According to r²SCAN+rVV10, the (10-14) surface of ordered SrTe0.5S0.5 in R-3m has a surface energy per unit area of 0.46 J/m^2.
At the the study of adsorption in BEEF-vdW (on RPBE's structures) level, the (112) surface of D022 TaAl3 in I4/mmm shows a standard deviation of the oxygen adsorption energy over the BEEF-vdW ensemble of 0.31 eV.
At the the study of a defect (r²SCAN, against HSE06's band edges) level, Li_Zn in ordered ZnGe0.5Si0.5P2 in I-4 shows a dopant E_form (mid-gap Fermi level) of 0.44 eV.
According to r²SCAN, Ti2GeN in P63/mmc has an elongation of the Wulff shape of 1.49, a flatness of the crystal's equilibrium form of 1, a largest {hkl} Wulff area fraction of 50 %, a weighted surface energy of the Wulff shape of 1.71 J/m^2, an E_f of a 5 nm nanoparticle of -1.121 eV per atom and a Wadell sphericity of the Wulff polyhedron of 0.93.